Formula  Space group  System  Functional  Density of states within about 0.4 eV of the Fermi energy [states/eV per atom]
tetragonal MoCo3Si5  I-4m2  nickel at the cobalt position (next to 8 Si), 1 out of 12  N12  0.305